DFT results

formula & symmetry & system & method & formation energy with Fermi level at valence band top (charge +1) [eV] & formation energy with Fermi level at valence band top (charge 0) [eV] & formation energy with Fermi level at valence band top (charge -1) [eV] \\
\hline
La2SnS5 & Pbam & Mg on La's site, in the growth that favours it most & r²SCAN with HSE06 band edges & 1.88 & 1.47 & 1.48 \\